Calculated properties

tetragonal Cu6ZrSc (P4/mmm); DFT-PBEsol (remark: without LO-TO splitting); highest zone-center phonon frequency: 237 cm-1
orthorhombic HfSnO4 (Pmn2_1); DFT-PBEsol (remark: without LO-TO splitting); highest zone-center phonon frequency: 769 cm-1
F (Cmce), at 3 GPa; HSE06+D3 (remark: without LO-TO splitting); highest zone-center phonon frequency: 1098 cm-1
tetragonal GaPd5Y (P4/mmm); PET-OMAD-S (machine-learned potential) (remark: without LO-TO splitting); highest zone-center phonon frequency: 237 cm-1
tetragonal ordered CdSe0.2Te0.8 (I-4m2); DFT-PBEsol (remark: without LO-TO splitting); highest zone-center phonon frequency: 170 cm-1
tetragonal SnPbIn2Rb2 (P4mm), shear strain of +1.8% between the [001] and [110] directions; DFT (r2SCAN) (remark: without LO-TO splitting); highest zone-center phonon frequency: 137 cm-1
AgZn2InSe4 (I-42m), -1.5% biaxial strain in the (001) plane; DFT (r2SCAN) (remark: without LO-TO splitting); highest zone-center phonon frequency: 224 cm-1
cubic Ni (nickel) (Pm-3n); DFT-PBEsol (remark: without LO-TO splitting); highest zone-center phonon frequency: 408 cm-1